Calculated properties

[HSE06 ΔSCF on r2SCAN+rVV10 geometries] hydroxylated hexagonal La2O3(0001) with a surface OH concentration of 10.0 × 10¹⁴ cm⁻², O atom (in C4H13N2OZr; bonded to H and Zr; accepting an H bond from O) of the adsorbed product of the step O-Zr(NMe2)3* + H2O → O-Zr(NMe2)2(OH)* + HNMe2 (earlier: Zr(NMe2)4 binds at O-H and loses NMe2 as HNMe2), θ = 0.83 nm⁻² (remark: its lab check passed, but had no case like this; one of several forms of this termination; the surface is metastable, as it has a lower form; the substrate's O line converged slowly; the product may have lower forms; a little less sure, as it converged slowly): XPS chemical shift of O 1s from the substrate component = 2.24 eV
[LAK ΔSCF on r2SCAN geometries] gallium zinc oxide (amorphous, 1 Ga per 1 Zn), O atom (neighbours Ga at 1.83 Å (which has 4 O), Ga at 1.87 Å (4 O), Zn at 2.07 Å (4 O)), defect-free, melt-quenched sample 6 (remark: not checked against measurements; a learned potential made the glass): O 1s core-level binding energy shift relative to the O average in the defect-free film = 0.32 eV
[r2SCAN ΔSCF on r2SCAN+rVV10 geometries] amorphous HfO2 surface with OH at an areal density of 6.7 nm⁻², O atom (bonded to H and Si, and to Hf of the surface; donating an H bond to O) of intact adsorbed SiMe3(OH), θ = 0.84 nm⁻² (remark: not checked against measurements; one small patch, and a learned potential made the glass): core-level O 1s binding-energy shift (relative to O bonded to H and Si in gaseous SiMe3(OH)) = -1.24 eV, initial-state part of the O 1s shift (relative to O bonded to H and Si in gaseous SiMe3(OH)) = 0.50 eV, final-state (screening) part of the O 1s shift (relative to O bonded to H and Si in gaseous SiMe3(OH)) = -1.74 eV
[HSE06 ΔSCF on r2SCAN+rVV10 geometries] hydroxylated anatase TiO2(001), with 4.7 terminal OH per nm², O atom (in C6H18N3O3Ti; bonded to 2 O) of the adsorbed product of the step O-Ti(NMe2)3* + O3 → O-Ti(NMe2)2(NMeCH2-OOOH)* (earlier: Ti(NMe2)4 binds at O-H and loses NMe2 as HNMe2), coverage 0.78 per nm² (remark: not checked against measurements; the real surface's full reconstruction is left out; the product may have lower forms; less sure, as electrons probably drifted into a level that the hole pulls down): O 1s XPS binding-energy shift relative to O bonded to 2 O in O3 gas = -7.06 eV
[r2SCAN ΔSCF] baddeleyite (ZrO2), Nb–Y defect pair (Nb_Zr–Y_Zr), charge 0, atom: O with 1 Nb at 1.89 Å, 1 Zr at 2.20 Å and 1 Y at 2.24 Å, 1.9 Å from the defect (remark: such values missed their lab check): O 1s XPS chemical shift vs. the equivalent site in the defect-free crystal = 0.18 eV, ΔE_B(O 1s) relative to the perfect-crystal O site average = -0.05 eV, O 1s BE shift due to initial-state effects, relative to the same lattice site in the pristine bulk = 0.31 eV, core-hole screening component of the oxygen 1s XPS chemical shift vs. the same crystallographic site in the defect-free crystal = -0.13 eV
[r2SCAN ΔSCF on HSE06 geometries] Si4O5N2 layer on the (001) surface of silicon, O atom (bonded to 3 Si at 1.73 to 1.80 Å; 0.2 Å from the defect's centre; 2.0 Å into the amorphous Si4O5N2 from the interface) at an N vacancy (charge +1; 1.9 Å into the amorphous Si4O5N2 from the interface) in a stack (remark: atoms' shifts narrowly missed their lab check; one small model of the interface; atoms move off their sites): O 1s XPS peak shift toward higher binding energy from the average position inside the amorphous Si4O5N2 before the defect is introduced = 1.56 eV
[HSE06 ΔSCF on r2SCAN geometries] amorphous In-Ga-Zn oxide (In:Ga:Zn = 1:1:4), O atom (of a hydroxyl; neighbours Zn at 2.05 Å (which has 4 O), Zn at 2.08 Å (4 O), In at 2.48 Å (5 O); H at 0.968 Å; 0.97 Å from the defect) at an O vacancy holding two H (charge +2; as one H on metal and a hydroxyl; the missing O was bonded to 1 In, 1 Ga and 2 Zn; nearest metals Ga at 1.9 Å, Zn at 2.0 Å, In at 2.6 Å, Ga at 3.3 Å and Zn at 3.5 Å) (remark: a learned potential made the glass; the structure isn't a minimum in HSE06; without the cell's charged background, about 0.2 eV higher per unit of positive charge): O 1s core-level binding energy shift relative to the O average in the defect-free film = 1.99 eV
[PBEsol ΔSCF on r2SCAN+rVV10 geometries] Si(100)-(2×1), with one OH and one H on each dimer, and every OH on the same side of the row, O atom (in a molecule with no bond to the surface; bonded to C; accepting an H bond from O) of intact adsorbed CF3COOH, coverage 0.85 per nm² (remark: not checked against measurements; the surface is metastable, as it has a lower form; at best metastable, as a reacted form is lower; less sure, as electrons probably drifted into a level that the hole pulls down): ΔBE(O 1s) vs. O bonded to C in CF3COOH(g) = -2.12 eV
[LAK ΔSCF on r2SCAN geometries] W(001)/o-Hf0.5Zr0.5O2/W(001) capacitor with an excess of 6.0 O/nm², O atom (bonded to 1 Si at 1.65 Å, 2 Hf at 2.35 to 2.54 Å and 1 Zr at 2.40 Å; bonded to the added Si; 4.1 Å into the orthorhombic Hf0.5Zr0.5O2 from the electrode's outer plane that the polarization points towards) at Si on Zr's site (3.5 Å into the orthorhombic Hf0.5Zr0.5O2 from the electrode's outer plane that the polarization points towards) in a stack (remark: atoms' shifts narrowly missed their lab check; one small model of the interface; the stack has a lower, rebuilt form; atoms move off their sites): O 1s core-level shift relative to the same atom in the defect-free structure = 1.61 eV
[PBEsol ΔSCF on HSE06 geometries] amorphous Al2O3 on amorphous InGaZn4O7, O atom (bonded to 1 H at 0.97 Å, 1 Ga at 1.88 Å, 1 Zn at 1.96 Å and 1 In at 2.30 Å; bonded to the added H; 4.2 Å into the amorphous InGaZn4O7 from the interface) at C on O's site with added H (charge +7; 2.8 Å into the amorphous InGaZn4O7 from the interface) in a stack (remark: atoms' shifts narrowly missed their lab check; one small model of the interface; includes a wider rearrangement of the stack; an unsure alignment; atoms move off their sites): O 1s XPS peak shift toward higher binding energy from the average position inside the amorphous InGaZn4O7 before the defect is introduced = 2.72 eV, oxygen 1s chemical shift excluding final-state screening, referred to the average photoemission line inside the amorphous InGaZn4O7 film without the defect = 1.77 eV, ΔBE(O 1s), final-state component, w.r.t. avg. BE inside defect-free a-InGaZn4O7 = 0.95 eV
[PBEsol ΔSCF on HSE06 geometries] a-Al2O3 on (-201)-oriented β-Ga2O3, O atom (bonded to 3 Al at 1.76 to 1.84 Å; 2.4 Å from the defect's centre; 1.0 Å into the amorphous Al2O3 from the interface) at an O vacancy (charge 0; 1.9 Å into the amorphous Al2O3 from the interface) in a stack (remark: atoms' shifts narrowly missed their lab check; one small model of the interface; the glass has partly ordered; includes this model's interface dipole): O 1s CLS vs. the mean O 1s line in pristine β-Ga2O3 = -0.37 eV, initial-state part of the O 1s shift (relative to the mean line inside the β-Ga2O3 without the defect) = -1.05 eV, final-state (screening) part of the O 1s shift (relative to the mean line inside the β-Ga2O3 without the defect) = 0.68 eV
[HSE06 ΔSCF on r2SCAN geometries] indium gallium oxide (amorphous, 3 In per 1 Ga), O atom (neighbours Ga at 1.86 Å (which has 3 O), In at 2.13 Å (5 O), In at 2.21 Å (5 O); 1.88 Å from the defect) at an O vacancy with one H 3.6 Å away (charge -1; as H on metal; the missing O was bonded to 3 In and 1 Ga; the metals nearest to the vacant site are Ga at 1.3 Å, In at 1.7 Å, In at 2.6 Å, In at 2.6 Å and In at 3.7 Å) (remark: not checked against measurements; a learned potential made the glass; metals trap two of the electrons, and in HSE06 such forms are almost never as stable as charge +1; without the cell's charged background, about 0.2 eV higher per unit of positive charge): O 1s core-level binding energy shift relative to the O average in the defect-free film = -0.62 eV
[HSE06 ΔSCF] Al2O3 film on a cation-terminated (001) In0.5Ga0.5As substrate, O atom (bonded to 3 Al at 1.78 to 1.87 Å; 2.9 Å from the defect's centre; 2.3 Å into the amorphous Al2O3 from the interface) at a Ga dangling bond (backed by two As and one O) with added OH (charge 0; 0.2 Å into the amorphous Al2O3 from the interface) in a stack (remark: atoms' shifts narrowly missed their lab check; one small model of the interface; the alloy is an ordered stand-in): O 1s core-level shift relative to the same atom in the defect-free structure = 0.15 eV
[LAK ΔSCF on r2SCAN geometries] amorphous Ga-Zn oxide (Ga:Zn = 1:2), O atom (neighbours Ga at 1.83 Å (which has 4 O), Zn at 1.95 Å (4 O), Zn at 1.96 Å (4 O), Zn at 2.38 Å (4 O); 2.55 Å from the defect) at interstitial H (charge -1; as H on metal; nearest metals Zn at 1.7 Å, Zn at 1.8 Å, Zn at 1.9 Å, Zn at 2.6 Å and Zn at 3.3 Å) (remark: not checked against measurements; a learned potential made the glass; usually not the lowest form at this charge; without the cell's charged background, about 0.2 eV higher per unit of positive charge): O 1s core-level binding energy shift relative to the O average in the defect-free film = 0.25 eV
[HSE06 ΔSCF] amorphous Al2O3 on amorphous SiO2, O atom (bonded to 1 Si at 1.68 Å and 2 Al at 1.89 to 1.97 Å; 2.3 Å from the defect's centre; 0.6 Å into the amorphous SiO2 from the interface) at an O vacancy with added H (charge -1; 1.4 Å into the amorphous Al2O3 from the interface) in a stack (remark: atoms' shifts narrowly missed their lab check; one small model of the interface; includes a wider rearrangement of the stack; includes this model's interface dipole): O 1s XPS peak shift toward higher binding energy from the average position inside the amorphous Al2O3 before the defect is introduced = 0.61 eV
[RPBE ΔSCF on r2SCAN+rVV10 geometries] bare θ-TaN(0001), ending in Ta, O atom (in CH3O; bonded to C, and to 3 Ta of the surface) of reacted MeOH (split into CH3O (on Ta) and H (on Ta)), θ = 1.12 nm⁻² (remark: not checked against measurements; the surface is metastable, as it has a lower form; other products may be lower): core-level O 1s binding-energy shift (relative to O bonded to H and C in gaseous MeOH, after adding the adsorbate-free surface's work function) = -1.47 eV